* the first transition state in the aqueous cleavage of the Si-Br bond of SiH2(SiH3)-Br (a cluster model of silicon after a halogen's etch) by HF, 3 further explicit waters, etchant at 1 mol/L, associative path; at this point: Si-F forms and 2 H transfers: B3LYP-D4/C-PCM Si–Br_LG distance (LG: leaving group) 2.339 Å, magnitude of the imaginary wavenumber 92 1/cm, forming Si–F bond distance 2.488 Å, attack angle relative to the bond to the leaving group 178 °
* TS for the homogeneous vapor-phase exchange of ligands that converts SiBr4 and SiH3N(CH3)2 into SiBr3N(CH3)2 and SiH3Br, singlet path: ωB97X-D3(BJ) breaking Si–Br bond length 2.57 Å, order of the breaking silicon-bromine bond from Mayer analysis 0.57, breaking Si–N bond length 1.99 Å, order of the breaking silicon-nitrogen bond from Mayer analysis 0.67, forming Si–N bond length 1.85 Å, Mayer bond order of the developing silicon–nitrogen bond 0.88
* intermediate in the aqueous cleavage of the Si-Br bond of SiH(SiH3)2-Br (a cluster model of silicon after a halogen's etch) by F⁻, 3 further explicit waters, etchant at 1 mol/L, associative path; at this point: adduct: B3LYP-D4/C-PCM Si–Br_LG distance (LG: leaving group) 2.984 Å, Si-F bond length (entering group) 1.704 Å, bond angle between the newly attached and departing groups 177 °
* the transition state of the gas-phase abstraction SiBr4 + SiCl3 → SiBr3 + SiBrCl3, doublet path: ωB97X-D3(BJ) breaking Si–Br bond length 2.42 Å, order of the breaking silicon-bromine bond from Mayer analysis 0.79, forming Si–Br bond length 2.49 Å, Mayer bond order of the developing silicon–bromine bond 0.69
* product complex for MoO2Br2 + SiH(NH2)3 → MoH(O)2Br + SiBr(NH2)3 in the gas phase, singlet; second reactant: a molecular model of a hydride on nitride; surface modeled: silicon nitride: ωB97X-D3(BJ) separation of the silicon and bromine atoms between which the reaction forms a bond 2.20 Å, bond order (Mayer) of the Si–Br bond formed on going from reactants to products 1.20
* TS for the homogeneous vapor-phase exchange of ligands that converts TiBr4 and SiH2Cl2 into TiHBr3 and SiHBrCl2, singlet path: ωB97X-D3(BJ) forming Si–Br bond length 2.44 Å, Mayer bond order of the developing silicon–bromine bond 0.68